Crystal  Space group  System  Functional  Remark  Result
cristobalite-like GeSe2  I-42d, No. 122  Mg interstitial defect, using elemental reference phases for the atomic chemical potentials  HSE06  a lower state may be missing; not checked against measurements  formation energy with the Fermi level at midgap -0.96 eV; energetically most favorable charge state, Fermi level halfway between VBM and CBM 2 e; defect formation energy of the +2 charge state for EF at the valence band edge -3.43 eV; defect formation energy of the 0 charge state for EF at the valence band edge -0.46 eV
wurtzite CdSe  -  C interstitial defect, growth conditions chosen to minimise the dopant's formation energy, C chemical potential 0 eV referenced to the element  r2SCAN+rVV10 with HSE06 band edges  a lower state may be missing; not checked against measurements  formation energy with the Fermi level at midgap 5.08 eV